First-principles data

Crystal, Symmetry, Case, Method, WF [eV]
intermetallic Pd8Pb, I4/mmm, (301) surface plane, r²SCAN, 4.93
cobalt palladium silicide (CoPd5Si2), P2_1/m, (100) surface plane, r²SCAN, 4.85
intermetallic Ni3Pt4, I4/mmm, (107) surface plane, r²SCAN, 5.09
NaBaTaReO6, P4/nmm, (112) surface, r²SCAN, 2.99
intermetallic IrCuZn3, Cmmm, (311) surface plane, r²SCAN, 4.62
scandium nickel sulfide (ScNi4S2), P4_2/mnm, "(211) surface plane, no spin", r²SCAN, 4.38
niobium beryllium boride (NbBeB), P-6m2, (11-21) surface plane, r²SCAN, 4.24
MnFe8, I4/mmm, (001) surface, r²SCAN, 3.79
intermetallic MnAl2, C2/c, (101) surface plane, r²SCAN, 4.28
intermetallic Nb4V3Mn11, P4/mmm, (109) surface plane, r²SCAN, 4.47
intermetallic MnZn2, Fd-3m, (100) surface plane, r²SCAN, 4.14
titanium telluride (TiTe3), P2_1/m, (10-2) surface plane, r2SCAN+rVV10, 4.61
lithium titanium vanadium nitride (Li2Ti3VN6), C2/m, (131) surface plane, GGA-PBEsol, 3.83
Y7Zn2H10, I4/mmm, (109) surface, r²SCAN, 3.14
intermetallic Li4Pm2TlAl, R-3m, (11-20) surface plane, r²SCAN, 3.03
CuAu-type BiNa, -, (210) surface plane, r2SCAN+rVV10, 3.45